Simulation summary

tetragonal Ag<sub>2</sub>ZnGeTe<sub>4</sub> (#121) by r²SCAN+rVV10 => density 5.97 g/cm3, decomposition energy ΔE<sub>d</sub> (compound minus competing phases) 30 meV atom⁻¹, E<sub>coh</sub> 2.91 eV per atom, density of states at the Fermi level 0.03 per eV per atom